Calculated properties

With MACE-MPA-0 (machine-learned potential), we obtain for tetragonal Ca2 Ga1 Na1 O4 in I-42m, no. 121 (remark: doubtful: it relaxed to a cell whose proportions differ from the given one's by over 8%) a ΔEf of -2.5 eV per atom.
With GGA-PBEsol, we obtain for orthorhombic bismuth orthotantalate in Cmc2_1, no. 36 a ΔEf of -2.3 eV per atom.
Calculations on Pt2TaS6 in C2/m with r2SCAN meta-GGA (remark: doubtful: it includes the strain energy of another functional's geometry) yield a ΔEf of -0.6 eV per atom.
Calculations on YSb2O4Cl in P4/mmm with r2SCAN meta-GGA yield a ΔEf of -2.2 eV per atom.
Calculations on tetragonal Rh5 Ru1 Ti2 in I4/mmm, no. 139 with RPA@r2SCAN yield a ΔEf of -0.6 eV per atom.
With DFT-LDA, we obtain for monoclinic La1 Pb1 Ru1 Si1 in P2_1/m, no. 11 (remark: doubtful: it includes the strain energy of another functional's geometry) a ΔEf of -0.7 eV per atom.
Calculations on cubic Si3 Y1 in Pm-3m, no. 221 with DFT-LDA yield a ΔEf of -0.3 eV per atom.
Calculations on orthorhombic Ca1 Se2 in Pna2_1, no. 33 with HSE06 hybrid DFT yield a ΔEf of -1.4 eV per atom.
With GGA-PBEsol, we obtain for Mg3Y2O6 in R3m a ΔEf of -3.0 eV per atom.
Calculations on LuNbSe4 in C2/c with GGA-PBEsol yield a ΔEf of -1.0 eV per atom.
Calculations on hexagonal Ru3 Ta4 in P6/mmm, no. 191 with HSE06 hybrid DFT (remark: doubtful: it includes the strain energy of another functional's geometry) yield a ΔEf of -0.2 eV per atom.
With MACE-MPA-0 (machine-learned potential), we obtain for orthorhombic Au1 In4 Pd5 in Immm, no. 71 a ΔEf of -0.4 eV per atom.
Calculations on Sn4Cd2S3Te3 in P2/m with vdW-DF2 yield a ΔEf of -0.4 eV per atom.
With GGA-PBEsol, we obtain for monoclinic B1 Pt4 Si1 in C2/m, no. 12 a ΔEf of -0.5 eV per atom.
Calculations on orthorhombic Ba6 In3 Mg1 Zn2 in Immm, no. 71 with r2SCAN+SOC (remark: doubtful: it includes the strain energy of another functional's geometry) yield a ΔEf of -0.3 eV per atom.
Calculations on tetragonal Ag1 In2 P1 Se2 in I-4m2, no. 119 with GGA-PBEsol yield a ΔEf of -0.3 eV per atom.
With GGA-PBEsol, we obtain for hexagonal Au1 Mn3 V2 in P6_3/mmc, no. 194 a ΔEf of 0.0 eV per atom.
Calculations on monoclinic Nb1 O4 Sb1 in C2/c, no. 15 with r2SCAN meta-GGA yield a ΔEf of -2.3 eV per atom.
With optB88-vdW, we obtain for orthorhombic molybdenum digermanide (remark: doubtful: it includes the strain energy of another functional's geometry) a ΔEf of 0.0 eV per atom.
Calculations on tetragonal Al1 Co1 Ru1 in I4mm, no. 107 with GGA-PBEsol yield a ΔEf of -0.3 eV per atom.
With optPBE-vdW, we obtain for orthorhombic Eu1 Pd1 in Cmcm, no. 63 (remark: doubtful: it includes the strain energy of another functional's geometry) a ΔEf of -0.8 eV per atom.
With HSE06 hybrid DFT, we obtain for tetragonal Ir5 Sb5 Ta4 in I-4, no. 82 a ΔEf of -0.7 eV per atom.
With rSCAN, we obtain for tetragonal Au1 Ga1 Te2 in I-42d, no. 122 (remark: doubtful: it includes the strain energy of another functional's geometry) a ΔEf of -0.3 eV per atom.
With DFT-LDA, we obtain for Ba3HfZr2P6 in C2/m (remark: doubtful: it includes the strain energy of another functional's geometry) a ΔEf of -1.2 eV per atom.